DFT results

Crystal; Space group; Theory; Remark; Energy of mixing from Pb2GeTe3 and Pb2GeSe3 in the Immm structure [meV/atom]
Pb2GeTe2Se; C2/c; r2SCAN0; doubtful: it includes the strain energy of another functional's geometry; 6.691
Pb4Ge2TeSe5; C2/m; PET-OMAD-S (machine-learned potential); doubtful: the cell and its end members may not have kept one structure; 0.792